First-principles data

When the (100) surface of costibite CoSbS (Pmn21) (9.0 Å film) is calculated with DFT-r2SCAN (remark: doubtful: it includes the strain energy of another functional's geometry), the surface energy per unit area is 1.26 J/m^2.
We ran PET-OMat-S (machine-learned potential) on a (001)-oriented surface of MgFe₂O₃ (I4/mmm) (19.3 Å film) and found that its surface energy per unit area is 0.61 J/m^2.